First-principles data

Task: estimate the DFT-PBEsol result for BaNi<sub>2</sub>P<sub>2</sub>O<sub>8</sub> in R-3.
Answer: magnetic moment 0.00 μB per atom

Task: estimate the DFT (LDA) result for GeSb2Te4 in I-4m2.
Answer: formation energy 0.03 eV per atom
When GeSb2Te4 (phase not stated) is measured, the formation enthalpy is -92 kJ/mol.

Q: What does DFT-PBEsol give for Zn<sub>2</sub>SbI in P-6m2?
A: The density of states at the Fermi level is 0.308 states/eV per atom and the mean Fermi velocity is 6.935 10⁵ m/s.

Q: What does DFT-PBE give for Zn<sub>3</sub>SeTe<sub>2</sub> in Cmc2<sub>1</sub> (+4.5% biaxial strain parallel to (001))?
A: The lattice constant a is 4.446 Å, the lattice constant b is 23.04 Å, the lattice constant c is 6.827 Å, the density is 5.038 g/cm³, the mean distance to the nearest neighbour is 2.607 Å and the shortest distance from Te to its first shell of neighbours is 2.652 Å.

Task: estimate the DFT-PBE result for SnHfTe2Se2 in C2 (uniaxial strain ∥ [100]: +0.75%).
Answer: calculated smallest direct gap 0.444 eV

Task: estimate the DFT-PBEsol result for HfSn<sub>3</sub>O<sub>8</sub> in P2/m.
Answer: electron effective mass 0.25 electron masses

Q: What does DFT (LDA) give for GeSi<sub>9</sub> in R3m (+3% biaxial strain in (0001), no Poisson relaxation)?
A: The mean distance to the nearest neighbour is 2.373 Å, the shortest distance from Si to its first shell of neighbours is 2.359 Å and the longest distance from Si to its first shell of neighbours is 2.418 Å.

Q: What does Stillinger-Weber (force field) give for CdZnSSe in P3m1 (+2.4% biaxial strain in (0001), no Poisson relaxation)?
A: The lowest optical phonon at the zone centre (negative if imaginary) is 88.02 cm⁻¹.

Q: What does PET-OMat-S (machine-learned potential) give for Fe<sub>2</sub>CoNiB<sub>4</sub> in Pm?
A: The formation energy is -0.34 eV per atom.

Task: estimate the DFT-PBEsol result for Cd3ZnSe3Te in P3m1.
Answer: elastic Debye temperature 188.6 K

Task: estimate the DFT-PBEsol result for 27R-SiC in R3m.
Answer: lattice constant a 3.080 Å, lattice constant c 68.04 Å, density 3.216 g/cm³ and mean distance to the nearest neighbour 1.886 Å
In the lab, it shows a = 3.073, c = 67.86 Å (27R) and a density of 3.21 g/cm³ (27R).

Q: What does DFT (LDA) give for LiSbCl2I2 in P3m1 (external pressure of 3 GPa)?
A: The density of states within about 0.2 eV of the Fermi level is 0.585 states/eV per atom.